DFT results

| Compound | Symmetry | experiment | Theory | Calculated energy band gap [eV] |
|---|---|---|---|---|
| rock-salt BaO | Fm-3m | band gap 4.2 eV (single crystal) | HSE06 | 3.4 |